Formula & Space group & Theory & Theoretical minimum direct band gap [eV] & measured \\
\hline
zinc-blende CdS & F-43m & mBJ & 2.608 & band gap = 2.42 eV (sphalerite, 298 K) \\
CaZrO3 & P4mm & revPBE & 3.868 & - \\